1. (010) Ga₂O₇V₂ surface (space group No. 12), 4.3 Å thick: r²SCAN+rVV10 E_surf 1.3 J m⁻²
2. (101) CoW₂ surface (space group No. 140), 7.4 Å thick: DFT-r2SCAN E_surf 3.6 J m⁻²
3. (112̄0) LuNaSe₂ surface (space group No. 166), 10.0 Å thick: r²SCAN+SOC E_surf 0.8 J m⁻²
4. (112̄0) C₄HfSiTi₂ surface (space group No. 156), 8.4 Å thick: HISS (remark: doubtful: it includes the strain energy of another functional's geometry) E_surf 1.9 J m⁻²
5. (101) Cu₂GaLa₂ surface (space group No. 127), 3.5 Å thick: DFT-PBEsol E_surf 1.1 J m⁻²
6. (110) CuFePt surface (space group No. 44), 8.6 Å thick: DFT-r2SCAN E_surf 1.8 J m⁻²
7. (112̄0) AcCsTe₂ surface (space group No. 166), 9.7 Å thick: DFT-PBEsol E_surf 0.4 J m⁻²
8. (001) BaPt₄Si₄ surface (space group No. 87), 6.9 Å thick: DFT-PBEsol E_surf 1.2 J m⁻²